Simulation summary

Calculations on CsH$_{4}$K$_{3}$ (I4/mmm, #139) (at 1.5 GPa) with PBEsol yield a calculated band gap E$_{g}$ of 2.19 eV. Calculations on Mg$_{2}$NiO$_{3}$ (Immm, #71) (-1.5% uniaxial strain along [100]) with HSE06 yield a calculated band gap E$_{g}$ of 5.25 eV. Calculations on SrPtAl3 (I4mm) with LDA yield a mean atomic volume of 20.0 A^3/atom. With vdW-DF-cx, we obtain for AgF$_{6}$K (R$\bar{3}$m, #166) (at 1.5 GPa) a calculated lowest direct bandgap of 0.963 eV. With PBEsol, we obtain for Ga$_{3}$Os (P4$_{2}$/mnm, #136) (at 3 GPa) a calculated lowest direct bandgap of 0.858 eV. Calculations on Hf3TiRh2 (P4mm) with PET-OMat-S (machine-learned potential) (remark: without LO-TO splitting) yield a highest-frequency Γ mode without LO–TO splitting of 253 cm⁻¹. With SCAN, we obtain for GaNi$_{4}$Sc (F$\bar{4}$3m, #216) a ΔE$_{f}$ of -0.44 eV/atom. Calculations on Al$_{2}$LaSi$_{2}$ (P$\bar{3}$m1, #164) with r²SCAN+rVV10 yield a mean atomic volume of 21.6 A^3/atom.